First-principles data

Calculations on Se4SnTa (P2/m) with DFT-LDA yield a mean density of states in a window of roughly ±0.4 eV centred on E_F of 0.369 states/eV per atom.